Simulation summary

Crystal	Symmetry	Theory	Remark	Mixing enthalpy with respect to P-43m Au3VSe4 and P-43m Ag3VSe4 [meV per atom]
Ag2AuVSe4 (silver gold vanadium selenide)	#111	GGA-PBEsol	doubtful: the cell and its end members may not have kept one structure	-0.251